Calculated properties

Crystal & Functional & Remark & Result \\
\hline
reaction Co(Cp)* → Co(cyclo[CCHCHCHCH])* + H* on Co/Si-terminated CoSi(100) & harmonic transition-state theory on RPBE//rev-vdW-DF2 & - & log10 of the forward rate constant in s⁻¹ (200 °C) 2.7; log10 of the forward rate constant in s⁻¹ (300 °C) 4.4; log10 of the forward rate constant in s⁻¹ (400 °C) 5.6; log10 of the backward rate constant in s⁻¹ (300 °C, per site at unit coverages) 10.7 \\
decomposition of adsorbed CH2C(C)C(C)CO to adsorbed CH2C(C)CC and adsorbed CO on the Ru(0001) surface & harmonic transition-state theory on rev-vdW-DF2 & this method missed its lab check on barriers & log10 of the forward rate constant in s⁻¹ (200 °C) 6.9; log10 of the forward rate constant in s⁻¹ (300 °C) 8.1; log10 of the forward rate constant in s⁻¹ (400 °C) 8.9; log10 of the backward rate constant in s⁻¹ (300 °C, per site at unit coverages) 1.9 \\
reaction Mo((CH3)3CN)2(N(CH3)2)2* → Mo((CH3)3CN)2(N(CH3)2)* + N(CH3)2* on Si-terminated tetragonal MoSi2(112) & harmonic transition-state theory on r2SCAN+rVV10//rev-vdW-DF2 & the same calculation in rev-vdW-DF2 missed its lab check on barriers; the saddle has no imaginary mode on a rigid slab; the barrier may be too low, as DFT didn't follow the whole path & log10 of the forward rate constant in s⁻¹ (200 °C) 9.3; log10 of the forward rate constant in s⁻¹ (300 °C) 9.9; log10 of the forward rate constant in s⁻¹ (400 °C) 10.4; log10 of the backward rate constant in s⁻¹ (300 °C, per site at unit coverages) -5.1; log10 of the reaction probability per collision from the gas (300 °C) 0.0 \\
decomposition of adsorbed IrCl(CO)2 to adsorbed IrCl(CO) and adsorbed CO on the Ir(111) surface & harmonic transition-state theory on optB88-vdW//rev-vdW-DF2 & the same calculation in rev-vdW-DF2 missed its lab check on barriers & log10 of the forward rate constant in s⁻¹ (200 °C) 8.9; log10 of the forward rate constant in s⁻¹ (300 °C) 9.6; log10 of the forward rate constant in s⁻¹ (400 °C) 10.2; log10 of the backward rate constant in s⁻¹ (300 °C, per site at unit coverages) 6.3 \\